Computed values

dititanium nitride (Ti2N) [#136], anti-rutile-type structure, in shear on (010) along [001], other stresses relaxed by RPBE (remark: not checked against measurements) → γ_eng at τ_peak 17.5 %
indium monophosphide (InP) [#186], WZ, (10-10)[-12-10] shear loading, other σij = 0 by PBEsol (remark: not checked against measurements) → γ_eng at τ_peak 24.5 %
burnt lime (CaO) [#225], under (110)[1-10] shear, all other stress components relaxed by RPBE (remark: not checked against measurements; in r2SCAN an instability sets in before the peak) → γ_eng at τ_peak 24.5 %
magnesium aluminium oxide (MgAl2O4) [#227], spinel, (111)[-1-12] shear, all other stress components relaxed by RPBE (remark: not checked against measurements; in r2SCAN an instability sets in before the peak) → γ_eng at τ_peak 31.5 %
vanadium trialuminide (VAl3) [#139], D0₂₂-type, [100] shear on (010), only the resolved shear stress nonzero by PBEsol (remark: not checked against measurements) → γ_eng at τ_peak 24.5 %
stannic sulfide (SnS2) [#164], 1T polytype, shear on the (0001) plane along [1-100], all other stress components relaxed by r²SCAN+rVV10 (remark: not checked against measurements; the indices depend on the axes' setting, which may be turned 180° about c from the usual one) → γ_eng at τ_peak 8.0 %
CdS [P63mc], wurtzite structure, in shear on (10-10) along [-12-10], other stresses relaxed by PBEsol (remark: not checked against measurements) → γ_eng at τ_peak 24.5 %
HfN [Fm-3m], in shear on (111) along [11-2], other stresses relaxed by RPBE (remark: not checked against measurements; in r2SCAN an instability sets in before the peak) → γ_eng at τ_peak 38.5 %